Computed values

## WSSe (P-6m2), P-6m2-ordered, unlike-pair fraction 7%
r2SCAN results
remark: doubtful: it includes the strain energy of another functional's geometry
E_f: -0.73 eV per atom

## Si6C (R3m), uniaxial [11-20] strain of -1.5%
PBEsol results
mean atomic volume: 17.0 Å³/atom

## In6AlAs4Sb3 (R3m), +2% biaxial strain parallel to (0001), zero out-of-plane strain
PBEsol results
strain energy per atom: 9.013 meV atom⁻¹
⟨σ∥⟩ (tension positive): 2.236 GPa

## Pb2BiTaO6 (P4/mmm)
r²SCAN+rVV10 results
DOS at EF: 0.170 states/eV per atom